First-principles data

The reaction O-Zr(NMe2)3* + O3 → O-Zr(NMe2)2(NMeCH2-OOOH)* (oxidant's insertion; following O-H* + Zr(NMe2)4 → O-Zr(NMe2)3* + HNMe2; the grafted Zr is bonded to one O and one OH of the surface) on alpha-cristobalite SiO$_2$ (101) surface, single silanol coverage 4.9 /nm² (in-plane supercell area 1.63 nm²) was studied in transition-state theory on RPBE//r2SCAN+rVV10 (remark: not checked against measurements; a higher saddle may lie on the way; a lower path may exist; a spin crossing wasn't calculated; an electron probably moves on adsorption; its electronic state is in doubt; one determinant describes ozone poorly; other bonds change too; the starting surface has a lower form; the surface has already gained unpaired spins), where its log10 k (s⁻¹) for barrier crossing from the adsorbed state, 100 °C equals 5.0, its log10 k (s⁻¹) for barrier crossing from the adsorbed state, 200 °C equals 6.8, its log10 k (s⁻¹) for barrier crossing from the adsorbed state, 300 °C equals 7.9 and its log10 k (s⁻¹) for barrier crossing from the adsorbed state, 400 °C equals 8.7. Within transition-state theory on HSE06-D3(BJ)//r2SCAN+rVV10 with a ωB97M-V cluster correction, the reaction Ge-H* + Si2Cl6 → Ge-Si(SiCl3)Cl2* + HCl (ligand exchange on a hydrogen-ended surface; SiCl3 = trichlorosilyl) on Ge(111) whose outermost Ge atoms each hold one H (in-plane supercell area 1.25 nm²) (remark: not checked against measurements) is found to have a log10 k (s⁻¹) for barrier crossing from the adsorbed state, 300 °C of -7.5 and a log10 k (s⁻¹) for barrier crossing from the adsorbed state, 400 °C of -4.5. The etch step (*N)2(*NH)TiF + HF(g) + H2O(g) → (*N)2TiF2···*NH2 + H2O(g) (HF adding across the Ti-N back bond (to *NH), with H2O as the proton's relay; Ti in place of the reacting Si atom) on β-Si$_3$N$_4$(0001) with surface group densities of 6.0 nm⁻² for NH$_2$ and 6.0 nm⁻² for NH (A$_{cell}$ = 1.50 nm²) was studied in transition-state theory on rev-vdW-DF2//r2SCAN+rVV10 (remark: r2SCAN+rVV10 missed its lab check on barriers; a lower path may exist), where its log₁₀ of the surface reaction rate constant k (s⁻¹) from the adsorbed state at 25 °C equals -3.1, its log₁₀ of the surface reaction rate constant k (s⁻¹) from the adsorbed state at 250 °C equals 3.8 and its log₁₀ of the surface reaction rate constant k (s⁻¹) from the adsorbed state at 600 °C equals 7.5. The reaction SiCl4(g) → SiCl3* + Cl* (dissociative adsorption; SiCl3 goes to the Si rest atom and Cl to the Si adatom) at an adatom and the nearest rest atom (bare Si and bare Si) on Si(111)-2×2, clean, adatom-terminated (A$_{cell}$ = 1.54 nm²) was studied in transition-state theory on HSE06-D3(BJ)//r2SCAN+rVV10 (remark: r2SCAN+rVV10 missed its lab check on barriers; the saddle may be that of another motion), where its log10 k for the surface reaction of the adsorbed reactant (k in s⁻¹, 800 °C) equals 10.4 and its log10 k for the surface reaction of the adsorbed reactant (k in s⁻¹, 1000 °C) equals 10.6.